Q: What does HSE give for the complex formed by Y-site Al and an O vacancy in C-type yttrium oxide (charge -1, spin 1/2, on the Y site with 6 O at a mean 2.28 Å, about C1 symmetry, nucleus: Y with 5 O at 2.15 to 2.37 Å, 3.62 Å from the atom with the most spin) (remark: hardly checked against measurements for such a metal; the orbital term is left out, and may be large; the isotropic part lacks core polarization)?
A: The principal ⁸⁹Y hyperfine value (smallest in size) is -22.7 MHz, the principal ⁸⁹Y hyperfine value (middle in size) is -23.5 MHz and the principal ⁸⁹Y hyperfine value (largest in size) is -32.1 MHz.